DFT results

Within WC, CaZnSSe (P$\bar{4}$m2, tetragonal) (remark: doubtful) is found to have a harmonic average of the effective mass of holes over crystal directions of 1.363 m₀.
Within vdW-DF2, Au$_2$InGaTe$_4$ (I$\bar{4}$2m, tetragonal) is found to have a mean atomic volume of 36.4 Å³/atom.
Within r2SCAN, Sc$_3$Co$_6$AlIn$_2$ (C2/m, monoclinic) (remark: without LO-TO splitting) is found to have a highest optical phonon frequency at Γ of 323 cm⁻¹.
LiSnBi (R$\bar{3}$m, rhombohedral) was studied in r2SCAN, where its mean atomic volume equals 27.8 Å³/atom.